{"formula": "initially bare Pd(111), after adsorbing 11.4 F per nm²", "case": "reaction F(g) → F(surface), 0.79 nm² cell", "xc": "r²SCAN+rVV10", "remark": "this method missed its lab check; a rebuilt layer, which a real surface needn't reach; its electronic state is in doubt; r2SCAN+rVV10's magnetism here may be an artefact", "average reaction energy from zero to this coverage [eV]": -3.14}
{"formula": "initially clean Ag(111) after adsorption of 10.4 Br atoms per nm²", "case": "reaction 1/2 Br2(g) → Br(surface), 0.86 nm² cell", "xc": "r²SCAN+rVV10", "remark": "this method missed its lab check; a rebuilt layer, which a real surface needn't reach", "average reaction energy from zero to this coverage [eV]": -1.44, "coverage-averaged reaction energy, 7.0 nm⁻² → this coverage [eV]": -0.94}
{"formula": "initially bare GaN(10-10), after replacing 2 N by 3 O at 2.0 places per nm²", "case": "reaction 2 N(surface) + 3/2 O2(g) → 3 O(surface) + N2(g), 0.99 nm² cell", "xc": "HSE06//r²SCAN+rVV10", "remark": "not checked against measurements", "average reaction energy from zero to this coverage [eV]": -8.54}
{"formula": "4H-SiC(000-1):H (1 ML H on the top C layer) after substitution of 12.2 H nm⁻² by I", "case": "reaction H(surface) + 1/2 I2(g) → I(surface) + 1/2 H2(g), 0.98 nm² cell", "xc": "RPBE//r²SCAN+rVV10", "remark": "r2SCAN+rVV10 missed its lab check on metals; a rebuilt layer, which a real surface needn't reach; on the hexagonally stacked one of this polytype's two terraces", "average reaction energy from zero to this coverage [eV]": 1.80}